Computed values

rhombohedral PmCuPBr (space group R-3m) by r2SCAN+rVV10 shifted to the HSE06 gap (remark: 4f levels left out) → calculated onset above band gap 0.55 eV, onset of direct absorption at 10 per μm 2.46 eV, direct absorption at 589 nm 8.2 per μm, efficiency of an ideal solar cell 0.5 μm thick by direct absorption 16.8 %
tetragonal MgPt<sub>6</sub>Sb (space group P4/mmm) by r²SCAN → field gradient Vzz (Mg) -0.19 ×10²¹ V/m², field gradient's asymmetry (Mg) 0.00, quadrupole coupling size (Mg) 0.890 MHz, highest NQR line (Mg) 0.267 MHz
cubic TaRhGe (space group F-43m) by r²SCAN → bulk modulus 200 GPa
monoclinic Pd<sub>4</sub>Pt<sub>3</sub>Sn (space group C2/m) by r²SCAN → formation energy -0.2 eV per atom
orthorhombic Ba<sub>3</sub>MgSn<sub>2</sub> (space group Ibam) by r2SCAN shifted to the HSE06 gap → calculated onset above band gap 0.24 eV, onset of direct absorption at 10 per μm 1.18 eV, direct absorption at 589 nm 63 per μm, efficiency of an ideal solar cell 0.5 μm thick by direct absorption 15.6 %
hexagonal Na<sub>2</sub>S (space group P6<sub>3</sub>/mmc) by r2SCAN shifted to the HSE06 gap → refractive index at 589 nm (across c) 2.03, refractive index at 589 nm (along c) 2.04
La2AuGaAl6 (space group P4mm) by r²SCAN → mean Bader charge (La) 1.42 e, mean Bader charge (Au) -3.06 e, mean Bader charge (Ga) -2.04 e, mean Bader charge (Al) 0.38 e
orthorhombic NpSi (space group Cmcm) by r²SCAN → unscreened plasma energy of free electrons 2.07 eV, least unscreened plasma energy over polarisations 1.78 eV, lowest plasmon 15.02 eV, sunlight absorbed by an opaque piece 49 %, daylight through a 10 nm film 28 %, width of hyperbolic range 0.00 eV
orthorhombic LaPd<sub>2</sub>Au (space group Pmma) by r²SCAN → interband ε2 (3 eV) 13, interband ε2 (5 eV) 7.0
monoclinic C<sub>8</sub>H<sub>12</sub>CdN<sub>10</sub>O<sub>2</sub> (space group Cc) by r2SCAN+rVV10 → electrons per atom (filled shells, Cd 4d) 10, band centre from the valence band top (filled shells, Cd 4d) -6.07 eV, electrons per atom (filled shells, C 2p) 2.6, band centre from the valence band top (filled shells, C 2p) -4.53 eV, electrons per atom (filled shells, O 2p) 4.7, band centre from the valence band top (filled shells, O 2p) -2.97 eV
tetragonal FeCr<sub>2</sub>O<sub>4</sub> by r2SCAN+U → bulk over shear modulus 2.70, longitudinal sound speed 7.58 km/s, transverse sound speed 3.78 km/s, mean sound speed 4.24 km/s, Debye temperature 575 K, minimum lattice thermal conductivity 1.7 W/(m K); vs observed: FeCr2O4 (Fd-3m): longitudinal speed of sound = 8.65 km/s (298 K); FeCr2O4 (spinel, Fd-3m): Debye temperature = 320 K (calorimetric, from heat capacity at 60 K, apparently counted per formula unit rather than per atom)
orthorhombic Sc<sub>3</sub>AlO (space group Cmcm) by r²SCAN → bulk modulus 103 GPa
monoclinic CsHgF<sub>2</sub> (space group P2<sub>1</sub>/c) by r²SCAN → volume 25 Å³ per atom
monoclinic ordered Hf<sub>2</sub>NiSb<sub>0.5</sub>As<sub>0.5</sub> (space group Pm) by r²SCAN → electrons per atom (filled shells, Hf 5d) 3.1, band centre from the Fermi level (filled shells, Hf 5d) -2.35 eV, electrons per atom (filled shells, Ni 3d) 8.8, band centre from the Fermi level (filled shells, Ni 3d) -2.45 eV, electrons per atom (filled shells, Sb 5s) 1.4, band centre from the Fermi level (filled shells, Sb 5s) -10.70 eV
orthorhombic LaPd<sub>5</sub>Ga<sub>7</sub> (space group Imm2) by r²SCAN → plasma frequency 3.01 eV, rms Fermi velocity 3.95 ×10⁵ m/s, resistivity times mean free path 24.5 ×10⁻¹⁶ Ω m², lowest plasma frequency 2.18 eV, highest plasma frequency 4.05 eV, resistivity times mean free path along best axis 15.7 ×10⁻¹⁶ Ω m²
orthorhombic MgZnHfO<sub>4</sub> (space group Imma) by r2SCAN shifted to the HSE06 gap → refractive index at long wavelengths 1.89, electronic permittivity 3.57, refractive index at 589 nm 1.92, birefringence at long wavelengths 0.070, birefringence at 589 nm 0.074, Abbe number 44